According to HSE06, migration of the Bi_C–V_C pair in diamond-cubic C in Fd-3m (1- charge state) (remark: r2SCAN's barrier changed by -0.99 eV from the smaller supercell to the larger, so it may not be converged in the cell's size) has a three-dimensional migration energy of 10.65 eV and a highest transition-state energy among solute hops of 10.65 eV.
According to HSE06, migration of the P interstitial in diamond-cubic Ge in Fd-3m (1+ charge state) has a three-dimensional migration energy of 0.38 eV.
At the HSE06 on a learned potential's paths level, migration of the Ba interstitial in WZrBaO6 in P-31c (ion charge: 2, path: the easiest) shows a migration energy of 0.90 eV.
According to r²SCAN, migration of the Be_In–V_In pair in zinc-blende InP in F-43m (4- charge state) (remark: The guest and the vacancy have formal charges of one sign, so they may repel, and be kept together only by the definition) has a three-dimensional migration energy of 2.08 eV and a highest transition-state energy among solute hops of 2.08 eV.
Measurements on Ti (phase not stated) find an activation energy of diffusion of 105 kJ/mol (for Si, dilute). According to r²SCAN, migration of the Si_Ti–V_Ti pair in hcp Ti in P6_3/mmc has a migration barrier within the (0 0 1) plane of 1.15 eV, a highest transition-state energy among solute hops of 1.15 eV, an upper bound for the barrier height of long-range 3-D migration of 1.54 eV, an activation energy for diffusion (Ea) of 3.41 eV, a vacancy formation energy (Evf) of 2.34 eV and a solute-vacancy binding energy (positive = attractive) of 0.08 eV.
At the HSE06 on a learned potential's paths level, Ca migration by the vacancy mechanism in Ca3Ga2O6 in I4/mmm (charge: 2, path: the easiest) shows a migration energy of 0.46 eV.
According to HSE06, migration of the F interstitial in β-Ga2O3 (1+ charge state) (remark: The lowest form's or the saddle's largest moves, in the smaller cell and then in HSE06, add up to over 0.8 Å, so HSE06's value is less sure; At the highest saddle the closed shell isn't the lowest electronic state; In earlier runs, with structures that HSE06 relaxed itself, its barrier was 1.94 eV, so r2SCAN's may not suit this or the later methods; this method missed its lab check) has a migration barrier along [0 1 0] of 1.48 eV.
According to CCSD(T) embedded in RPA+, migration of the H interstitial in bulk 2H-MoS2 (1- charge state) (remark: The program warned of gap_may_close; this method missed its lab check) has a migration energy within the (0 0 1) plane of 0.36 eV.
According to RPA+ on HSE06's orbitals, migration of the H interstitial in zinc-blende CdTe (1- charge state) (remark: this method missed its lab check) has a three-dimensional diffusion barrier of 0.78 eV.
According to HSE06, O migration by the vacancy mechanism in SiC in F-43m (3C, on C's site, paired with a vacancy of C, charge +2) has a three-dimensional migration energy of 5.06 eV and a highest transition-state energy among solute hops of 2.40 eV.
According to RPA+ on HSE06's orbitals, migration of the C interstitial in rhombohedral YOF (4+ charge state) (remark: In r2SCAN a form with the displaced host atom further from the guest, or the host further rearranged, lies up to 0.2 eV below the lowest compact form; In r2SCAN the search met a form with two or more host atoms on other elements' sites, 1.8 eV under the path's top; r2SCAN's value in the smaller cell, where this and the later corrections are taken, differs from the larger cell's by 0.26 eV; this method missed its lab check) has a migration energy within the (0 0 1) plane of 1.44 eV.
According to RPA+ on HSE06's orbitals, Hf migration by the vacancy mechanism in SnO2 (rutile, on Sn's site, paired with a vacancy of Sn, charge -4) (remark: r2SCAN's barrier changed by -0.36 eV from the smaller supercell to the larger, so it may not be converged in the cell's size; r2SCAN's value in the smaller cell, where this and the later corrections are taken, differs from the larger cell's by 0.36 eV; this method missed its lab check) has a migration barrier along [0 0 1] of 3.48 eV.
At the RPA+ on HSE06's orbitals level, migration of the Ta interstitial in zinc-blende BAs (1+ charge state) (remark: HSE06's own value at that k-point differs by 0.32 eV from that with the cell's usual sampling, so the defect's levels disperse or its state differs; this method missed its lab check) shows a three-dimensional diffusion barrier of 3.08 eV.
According to HSE06 on a learned potential's paths, V_O migration in Ru2Y2O7 pyrochlore (ion charge: -2, path: the easiest) has a migration energy of 0.68 eV.
According to HSE06, migration of the He interstitial in zircon-type ZrSiO4 in I4_1/amd (neutral charge state) has a migration barrier along [0 0 1] of 0.05 eV.
At the HSE06 level, migration of the Ar interstitial in wurtzite ZnO in P6_3mc (neutral charge state) shows a migration barrier within the (0 0 1) plane of 0.65 eV.
At the HSE06 on a learned potential's paths level, V_O migration in M'-TaLuO4 (ion charge: -2, path: the easiest) shows a migration energy of 1.10 eV.
According to HSE06 on a learned potential's paths, migration of the Cd interstitial in Cd4TeSe3 in P-43m (ion charge: 2, path: the easiest) has a migration energy of 0.42 eV.
According to HSE06, migration of the Al interstitial in α-quartz GeO2 in P3_121 (1+ charge state) has a three-dimensional migration energy of 2.70 eV.
At the r²SCAN level, migration of the Sn interstitial in β-Si3N4 in P6_3/m (neutral charge state) shows a migration barrier along [0 0 1] of 0.10 eV.
At the r²SCAN level, In migration by the interstitial mechanism in HfO2 (polar orthorhombic, charge +3) (remark: r2SCAN's barrier changed by +0.53 eV from the smaller supercell to the larger, so it may not be converged in the cell's size; this method missed its lab check) shows a migration barrier along [0 0 1] of 2.17 eV.
At the HSE06 on a learned potential's paths level, S migration by the interstitial mechanism in rock-salt MgS in Fm-3m (path: the easiest) shows a migration energy of 0.32 eV.
At the r²SCAN level, Co migration by the interstitial mechanism in AlAs in F-43m (zinc-blende, charge +1, unpaired electrons: 2) shows a three-dimensional migration energy of 0.80 eV.
As measured, Al (phase not stated) has an activation energy of diffusion of 121 kJ/mol (for Ge, 674 to 926 K, radiotracer). At the r²SCAN level, migration of the Ge_Al–V_Al pair in fcc Al in Fm-3m shows a three-dimensional migration energy of 0.81 eV, a highest transition-state energy among solute hops of 0.47 eV, an activation energy for diffusion (Ea) of 1.45 eV, a vacancy formation energy (Evf) of 0.79 eV and a solute-vacancy binding energy (positive = attractive) of 0.15 eV.